First-principles data

Task: estimate the r2SCAN+rVV10 result for Cu6I5Br(33-1) (Cm).
Answer: surface energy σ 0.25 J/m2

Task: estimate the vdW-DF-cx result for CuSbSe (Pnma).
Answer: formation energy -0.07 eV/atom

Task: estimate the a learned potential, Reuss's bound at 300 K, on a structure that the potential relaxed and DFT didn't result for Y2TeS (R3m).
Answer: bulk modulus in the Reuss approximation at 300 K computed with a machine-learned force field 82.5 GPa

Task: estimate the derived from the RPA on the volume (on r2SCAN's orbitals) result for Mg6SiO8 (Fm-3m).
Answer: mass density ρ within the random phase approximation (RPA) 3.505 g cm⁻³

Task: estimate the r2SCAN result for NaCr2S4(11-1) (P2/m).
Answer: surface energy σ 0.44 J/m2

Q: What does r2SCAN give for Cd2Ge2As3N (C2)?
A: The formation energy is -0.04 eV/atom.

Task: estimate the r2SCAN+rVV10 result for In5As3S3 (Pmm2).
Answer: crystal density 4.83 g cm⁻³, energy above the lowest-energy combination of other phases 55 meV per atom and cohesive energy 3.37 eV/atom

Q: What does r2SCAN give for Ba(ClO3)2·H2O (C2/c)?
A: The formation energy is -0.92 eV/atom.
Experimentally, Ba(ClO3)2·H2O (C2/c) has a formation enthalpy of -1066 kJ/mol for Ba(ClO3)2(H2O) (298 K).

Q: What does r2SCANh give for wolframite-type ScTaO4?
A: The average volume per atom is 11.6 Å³/atom.

Task: estimate the r2SCAN result for Mg3Pd (P63/mmc).
Answer: shear modulus G 20 GPa and Young's modulus 53 GPa

Q: What does r2SCAN give for Mg2Ge2SbP3 (C2)?
A: The crystal density is 3.52 g cm⁻³, the energy above the lowest-energy combination of other phases is 74 meV per atom and the cohesive energy is 3.29 eV/atom.

Task: estimate the G₀W₀@r2SCAN result for BaAl4S7 (Pmn2_1).
Answer: offset of the lowest direct bandgap above the fundamental bandgap in one-shot GW before excitonic corrections 0.18 eV